Calculations on one F atom replacing one O atom in a-InGaZnO₄ at a reduced density of 5.53 g/cm³ (at an O position whose bonds to In were 2.13, 2.16, 2.22 and 2.34 Å long before the defect was created) with HSE06 (relaxed in HSE06) (remark: a learned potential made the glass; not checked against measurements; one site in one model; the ion has left its site, so it's more like an interstitial near a neutral vacancy; includes a lasting rearrangement of the glass) yield a transition level (+/−) below Ec of -0.06 eV.